DFT results

| formula | symmetry | method | energy of formation [eV/atom] | lab value |
|---|---|---|---|---|
| orthorhombic Cs2ZrO3 | Cmcm | r2SCAN | -2.7 | - |
| NaLuHg2O4 | P2/c | r2SCAN | -1.8 | - |
| delta′-NbN | - | r2SCAN | -1.3 | NbN (phase not stated): formation enthalpy -56.2 kcal/mol (298 K) |
| rhombohedral Pd3TlInSe2 | R-3m | PBE | -0.4 | - |
| trigonal MgAl3B2 | P3m1 | r2SCAN | 0.0 | - |
| orthorhombic Bi(CO3)(OH) | P212121 | HSE06 | -1.3 | - |
| orthorhombic K2PdC2 | Immm | r2SCAN | 0.0 | - |
| trigonal Rb6OSe2 | P-3m1 | r2SCAN+rVV10 | -1.2 | - |
| orthorhombic Na2TeI2Cl4 | Pnnm | r2SCAN+rVV10 | -1.1 | - |
| orthorhombic Li2BaSn | Pmmn | r2SCAN+rVV10 | -0.6 | - |
| cubic Zn7Nb2N8 | F-43m | r2SCAN | -0.4 | - |
| La2Ni3 | Cmce | r2SCAN | -0.3 | - |
| orthorhombic PbMgGeO4 | Pnma | r2SCAN+rVV10 | -2.0 | - |
| tetragonal SiTe2 | I-42d | r2SCAN+rVV10 | -0.1 | - |
| cubic Na2ZnBeF6 | Fm-3m | r2SCAN+U | -2.9 | - |
| orthorhombic Sr2InN | Cmcm | rev-vdW-DF2 | -0.6 | - |